First-principles data

PET-OMat-S+D3(BJ) (machine-learned potential) gives Be7HgS5Se3 (P3m1, trigonal) (remark: without LO-TO splitting) a maximum zone-center phonon frequency (no LO-TO splitting) of 654 cm^-1.
MACE-MPA-0 (machine-learned potential) gives MgNiO2 (I41/amd) (remark: not the ground state; without LO-TO splitting) a maximum zone-center phonon frequency (no LO-TO splitting) of 420 cm^-1.
DFT (r2SCAN) predicts that Ag2PbBr4 (silver lead bromide) (C2/m, monoclinic) (remark: without LO-TO splitting) has a maximum zone-center phonon frequency (no LO-TO splitting) of 153 cm^-1.
SevenNet-0 (machine-learned potential) gives MoNiAl intermetallic (P-6m2, hexagonal) (remark: without LO-TO splitting) a maximum zone-center phonon frequency (no LO-TO splitting) of 326 cm^-1.
BEEF-vdW predicts that NbPt3 (Pm-3m) (+1% biaxial strain in the (001) plane, other dimensions held) (remark: without LO-TO splitting) has a maximum zone-center phonon frequency (no LO-TO splitting) of 148 cm^-1.
r2SCAN+D3(BJ) predicts that InSnS3 (P-31m) (remark: without LO-TO splitting) has a maximum zone-center phonon frequency (no LO-TO splitting) of 349 cm^-1.
PET-OMat-S (machine-learned potential) predicts that SrPtCuZn intermetallic (R3m, rhombohedral) (uniaxial strain ∥ [1-100]: +2.4%, transverse dimensions constant) (remark: without LO-TO splitting) has a maximum zone-center phonon frequency (no LO-TO splitting) of 202 cm^-1.
AM05 gives NaAuF6 (sodium gold fluoride) (R-3m, rhombohedral) (at 1.5 GPa) (remark: without LO-TO splitting) a maximum zone-center phonon frequency (no LO-TO splitting) of 604 cm^-1.